LaBiIn2O6 (lanthanum bismuth indium oxide) [Pmn21, orthorhombic]; r²SCAN-L (remark: doubtful: it includes the strain energy of another functional's geometry); mixing enthalpy with respect to Pnma BiInO3 and Pnma LaInO3: 4.708 meV/atom
La3BiIn4O12 (lanthanum bismuth indium oxide) [Pm, monoclinic]; PBEsol+D3 (remark: doubtful: it includes the strain energy of another functional's geometry); mixing enthalpy with respect to Pnma BiInO3 and Pnma LaInO3: -2.437 meV/atom